First-principles data

- AgAlSiSe4 (No. 82): HSE12 (remark: without LO-TO splitting) maximum zone-center phonon frequency (no LO-TO splitting) 429 cm⁻¹
- Na2PbOTe (No. 123): SevenNet-0 (machine-learned potential) (remark: without LO-TO splitting) maximum zone-center phonon frequency (no LO-TO splitting) 278 cm⁻¹
- Si4GeSn3 (No. 160), +2% isotropic strain within the (0001) plane: PET-OMAD-S (machine-learned potential) (remark: without LO-TO splitting) maximum zone-center phonon frequency (no LO-TO splitting) 442 cm⁻¹
- corundum V2O3: PBEsol (remark: without LO-TO splitting) maximum zone-center phonon frequency (no LO-TO splitting) 633 cm⁻¹
- MgAg2Cu (I4/mmm), +2.4% biaxial strain in the (110) plane, other dimensions held: HSE06 (remark: without LO-TO splitting) maximum zone-center phonon frequency (no LO-TO splitting) 228 cm⁻¹
- Ni2CuAl (P4/mmm): EAM (force field) (remark: doubtful: it relaxed to a cell whose proportions differ from the given one's by over 8%; without LO-TO splitting) maximum zone-center phonon frequency (no LO-TO splitting) 319 cm⁻¹
- WSi2C3 (No. 44), +1.5% [001] uniaxial strain: r2SCAN (remark: without LO-TO splitting) maximum zone-center phonon frequency (no LO-TO splitting) 771 cm⁻¹
- RhNi2Al3 (No. 164): PBEsol (remark: without LO-TO splitting) maximum zone-center phonon frequency (no LO-TO splitting) 353 cm⁻¹
- Co2NiGe3 (No. 12): PET-OMat-S (machine-learned potential) (remark: without LO-TO splitting) maximum zone-center phonon frequency (no LO-TO splitting) 270 cm⁻¹
- GaIn2As2Sb (P3m1): PBEsol (remark: without LO-TO splitting) maximum zone-center phonon frequency (no LO-TO splitting) 215 cm⁻¹
- LiSr2AgO4 (No. 123): SevenNet-0 (machine-learned potential) (remark: without LO-TO splitting) maximum zone-center phonon frequency (no LO-TO splitting) 523 cm⁻¹
- GaSnSb (No. 164), +3% [1-100] uniaxial strain: MACE-MPA-0 (machine-learned potential) (remark: without LO-TO splitting) maximum zone-center phonon frequency (no LO-TO splitting) 203 cm⁻¹